First-principles data

r2SCAN+rVV10 run on Si(100)-(2×1), with one H on each dimer atom, band of the antisymmetric C-H stretch of CH3 bonded to C (6 modes per cell) at the reacting site after the step Si-H* + Hf(NEtMe)4 → Si-Hf(NEtMe)3* + HNEtMe, 1.2 nm² cell (remark: the product may have lower forms) finished: intensity-weighted average harmonic wavenumber = 3089 cm-1, anharmonic frequency (Morse estimate) = 2960 cm-1, harmonic vibrational frequency upon H-to-D isotopic substitution = 2288 cm-1
DFT (PBEsol) run on α-cristobalite SiO2(101) with 2.4 OSiMe3 and 2.4 OH per nm², band of the symmetric Si-C stretch of CH3 bonded to Si (mixed with the motion of the slab's own bonds; 4 modes per cell), 1.6 nm² cell (remark: such values missed their lab check in r2SCAN+rVV10; one of several forms of this termination; less sure, as it couples to atoms that were held) finished: intensity-weighted average harmonic wavenumber = 587 cm-1